First-principles data

Pd2AgBi in P4/mmm was studied in r2SCAN, where its interband part of Im ε(ω) at a photon energy of 0.5 eV equals 68, its interband part of Im ε(ω) at a photon energy of 0.75 eV equals 40, its interband part of Im ε(ω) at a photon energy of 1 eV equals 40, its interband part of Im ε(ω) at a photon energy of 1.25 eV equals 33, its interband part of Im ε(ω) at a photon energy of 1.5 eV equals 24 and its interband part of Im ε(ω) at a photon energy of 2 eV equals 23.
Within r2SCAN, HfNi₂Ir in P4/mmm is found to have an interband part of Im ε(ω) at a photon energy of 3 eV of 25 and an interband part of Im ε(ω) at a photon energy of 5 eV of 10.
TiW2 in Fmmm was studied in r2SCAN, where its interband part of Im ε(ω) at a photon energy of 0.5 eV equals 64, its interband part of Im ε(ω) at a photon energy of 0.75 eV equals 42, its interband part of Im ε(ω) at a photon energy of 1 eV equals 27, its interband part of Im ε(ω) at a photon energy of 1.25 eV equals 23, its interband part of Im ε(ω) at a photon energy of 1.5 eV equals 25 and its interband part of Im ε(ω) at a photon energy of 2 eV equals 22.
Within r2SCAN+rVV10, Cr₃Se₄ in P3̄m1 is found to have an interband part of Im ε(ω) at a photon energy of 3 eV of 7.9 and an interband part of Im ε(ω) at a photon energy of 5 eV of 7.8.
Within r2SCAN, CaLaIn₄ in F4̄3m is found to have an interband part of Im ε(ω) at a photon energy of 0.5 eV of 79, an interband part of Im ε(ω) at a photon energy of 0.75 eV of 60, an interband part of Im ε(ω) at a photon energy of 1 eV of 39, an interband part of Im ε(ω) at a photon energy of 1.25 eV of 38, an interband part of Im ε(ω) at a photon energy of 1.5 eV of 32 and an interband part of Im ε(ω) at a photon energy of 2 eV of 18.
Within r2SCAN, SrMg₁₁Ag in C2/m is found to have an interband part of Im ε(ω) at a photon energy of 0.5 eV of 143, an interband part of Im ε(ω) at a photon energy of 0.75 eV of 67, an interband part of Im ε(ω) at a photon energy of 1 eV of 42, an interband part of Im ε(ω) at a photon energy of 1.25 eV of 36, an interband part of Im ε(ω) at a photon energy of 1.5 eV of 28 and an interband part of Im ε(ω) at a photon energy of 2 eV of 14.
Within r2SCAN, InZrSeS in R3m is found to have an interband part of Im ε(ω) at a photon energy of 0.5 eV of 20, an interband part of Im ε(ω) at a photon energy of 0.75 eV of 24, an interband part of Im ε(ω) at a photon energy of 1 eV of 22, an interband part of Im ε(ω) at a photon energy of 1.25 eV of 10, an interband part of Im ε(ω) at a photon energy of 1.5 eV of 3.0 and an interband part of Im ε(ω) at a photon energy of 2 eV of 5.1.
LiRhGa5 in P4/mmm was studied in r2SCAN, where its interband part of Im ε(ω) at a photon energy of 0.5 eV equals 66, its interband part of Im ε(ω) at a photon energy of 0.75 eV equals 60, its interband part of Im ε(ω) at a photon energy of 1 eV equals 51, its interband part of Im ε(ω) at a photon energy of 1.25 eV equals 36, its interband part of Im ε(ω) at a photon energy of 1.5 eV equals 31 and its interband part of Im ε(ω) at a photon energy of 2 eV equals 25.
Within r2SCAN, CaPt₃P in P4mm is found to have an interband part of Im ε(ω) at a photon energy of 3 eV of 11 and an interband part of Im ε(ω) at a photon energy of 5 eV of 5.8.
Sr2MgAg3Al4 in P-4m2 was studied in r2SCAN, where its interband part of Im ε(ω) at a photon energy of 0.5 eV equals 67, its interband part of Im ε(ω) at a photon energy of 0.75 eV equals 33, its interband part of Im ε(ω) at a photon energy of 1 eV equals 19, its interband part of Im ε(ω) at a photon energy of 1.25 eV equals 17, its interband part of Im ε(ω) at a photon energy of 1.5 eV equals 18 and its interband part of Im ε(ω) at a photon energy of 2 eV equals 11.
Y₃AuC in Pnma was studied in r2SCAN, where its interband part of Im ε(ω) at a photon energy of 0.5 eV equals 49, its interband part of Im ε(ω) at a photon energy of 0.75 eV equals 25, its interband part of Im ε(ω) at a photon energy of 1 eV equals 16, its interband part of Im ε(ω) at a photon energy of 1.25 eV equals 13, its interband part of Im ε(ω) at a photon energy of 1.5 eV equals 14 and its interband part of Im ε(ω) at a photon energy of 2 eV equals 14.
Within r2SCAN, KLi₆ZrO₆ in R3̄m is found to have an interband part of Im ε(ω) at a photon energy of 3 eV of 0.30 and an interband part of Im ε(ω) at a photon energy of 5 eV of 0.00.
Within r2SCAN, HfIrPdZn in I4̄m2 is found to have an interband part of Im ε(ω) at a photon energy of 3 eV of 13 and an interband part of Im ε(ω) at a photon energy of 5 eV of 12.
YSn₄ in Imma was studied in r2SCAN, where its interband part of Im ε(ω) at a photon energy of 0.5 eV equals 153, its interband part of Im ε(ω) at a photon energy of 0.75 eV equals 104, its interband part of Im ε(ω) at a photon energy of 1 eV equals 78, its interband part of Im ε(ω) at a photon energy of 1.25 eV equals 59, its interband part of Im ε(ω) at a photon energy of 1.5 eV equals 42 and its interband part of Im ε(ω) at a photon energy of 2 eV equals 24.
Within r2SCAN, ZrNiRhPt in Pmmm is found to have an interband part of Im ε(ω) at a photon energy of 0.5 eV of 13, an interband part of Im ε(ω) at a photon energy of 0.75 eV of 19, an interband part of Im ε(ω) at a photon energy of 1 eV of 21, an interband part of Im ε(ω) at a photon energy of 1.25 eV of 21, an interband part of Im ε(ω) at a photon energy of 1.5 eV of 19 and an interband part of Im ε(ω) at a photon energy of 2 eV of 29.
Within r2SCAN, RbNi₄As₃ in P4/mmm is found to have an interband part of Im ε(ω) at a photon energy of 3 eV of 6.9 and an interband part of Im ε(ω) at a photon energy of 5 eV of 6.3.
Within r2SCAN, Fe₃Ir in P4/mmm is found to have an interband part of Im ε(ω) at a photon energy of 0.5 eV of 56, an interband part of Im ε(ω) at a photon energy of 0.75 eV of 46, an interband part of Im ε(ω) at a photon energy of 1 eV of 30, an interband part of Im ε(ω) at a photon energy of 1.25 eV of 29, an interband part of Im ε(ω) at a photon energy of 1.5 eV of 23 and an interband part of Im ε(ω) at a photon energy of 2 eV of 21.
Within r2SCAN, Ca₂MgPd₃ in R3̄m is found to have an interband part of Im ε(ω) at a photon energy of 3 eV of 7.3 and an interband part of Im ε(ω) at a photon energy of 5 eV of 5.5.
Within r2SCAN, Ca₃Ag₂In₇ in R3̄m is found to have an interband part of Im ε(ω) at a photon energy of 3 eV of 12 and an interband part of Im ε(ω) at a photon energy of 5 eV of 3.6.
Within r2SCAN, Sr₂CaRh₂ in Immm is found to have an interband part of Im ε(ω) at a photon energy of 3 eV of 13 and an interband part of Im ε(ω) at a photon energy of 5 eV of 3.5.
Within r2SCAN, Sr₃ZnRhO₆ in R3̄c is found to have an interband part of Im ε(ω) at a photon energy of 0.5 eV of 1.7, an interband part of Im ε(ω) at a photon energy of 0.75 eV of 0.11, an interband part of Im ε(ω) at a photon energy of 1 eV of 0.01, an interband part of Im ε(ω) at a photon energy of 1.25 eV of 0.35, an interband part of Im ε(ω) at a photon energy of 1.5 eV of 1.9 and an interband part of Im ε(ω) at a photon energy of 2 eV of 0.86.
La₄PNS₂ in P2/m was studied in r2SCAN, where its interband part of Im ε(ω) at a photon energy of 0.5 eV equals 38, its interband part of Im ε(ω) at a photon energy of 0.75 eV equals 11, its interband part of Im ε(ω) at a photon energy of 1 eV equals 6.3, its interband part of Im ε(ω) at a photon energy of 1.25 eV equals 3.1, its interband part of Im ε(ω) at a photon energy of 1.5 eV equals 1.6 and its interband part of Im ε(ω) at a photon energy of 2 eV equals 0.72.
Within r2SCAN, Sc₃Rh₄Ga in R3̄m is found to have an interband part of Im ε(ω) at a photon energy of 3 eV of 9.1 and an interband part of Im ε(ω) at a photon energy of 5 eV of 16.
Within r2SCAN, ScZrRuCu in F-43m is found to have an interband part of Im ε(ω) at a photon energy of 0.5 eV of 46, an interband part of Im ε(ω) at a photon energy of 0.75 eV of 40, an interband part of Im ε(ω) at a photon energy of 1 eV of 32, an interband part of Im ε(ω) at a photon energy of 1.25 eV of 24, an interband part of Im ε(ω) at a photon energy of 1.5 eV of 23 and an interband part of Im ε(ω) at a photon energy of 2 eV of 17.
Ru₃Ir in Pmm2 was studied in r2SCAN, where its interband part of Im ε(ω) at a photon energy of 0.5 eV equals 53, its interband part of Im ε(ω) at a photon energy of 0.75 eV equals 43, its interband part of Im ε(ω) at a photon energy of 1 eV equals 41, its interband part of Im ε(ω) at a photon energy of 1.25 eV equals 36, its interband part of Im ε(ω) at a photon energy of 1.5 eV equals 41 and its interband part of Im ε(ω) at a photon energy of 2 eV equals 52.
YAu₂Sn in Fm3̄m was studied in r2SCAN, where its interband part of Im ε(ω) at a photon energy of 3 eV equals 7.8 and its interband part of Im ε(ω) at a photon energy of 5 eV equals 6.3.
MoPd12Zn3 in P4/mmm was studied in r2SCAN, where its interband part of Im ε(ω) at a photon energy of 3 eV equals 15 and its interband part of Im ε(ω) at a photon energy of 5 eV equals 5.6.
Within r2SCAN, La₂PdZn₄Si₃ in P4̄m2 is found to have an interband part of Im ε(ω) at a photon energy of 3 eV of 16 and an interband part of Im ε(ω) at a photon energy of 5 eV of 8.6.
Within r2SCAN, Pt₅InP in P4/mmm is found to have an interband part of Im ε(ω) at a photon energy of 3 eV of 15 and an interband part of Im ε(ω) at a photon energy of 5 eV of 7.3.
Ta₅W₄Zn in P4/mmm was studied in r2SCAN, where its interband part of Im ε(ω) at a photon energy of 3 eV equals 18 and its interband part of Im ε(ω) at a photon energy of 5 eV equals 17.
ordered Ba₀.₅Ca₀.₅CuP in P3̄m1 was studied in r2SCAN, where its interband part of Im ε(ω) at a photon energy of 0.5 eV equals 0.42, its interband part of Im ε(ω) at a photon energy of 0.75 eV equals 0.28, its interband part of Im ε(ω) at a photon energy of 1 eV equals 0.31, its interband part of Im ε(ω) at a photon energy of 1.25 eV equals 2.6, its interband part of Im ε(ω) at a photon energy of 1.5 eV equals 4.5 and its interband part of Im ε(ω) at a photon energy of 2 eV equals 8.6.
Within r2SCAN, Mg₅Zn₆ in Cmmm is found to have an interband part of Im ε(ω) at a photon energy of 3 eV of 7.7 and an interband part of Im ε(ω) at a photon energy of 5 eV of 1.6.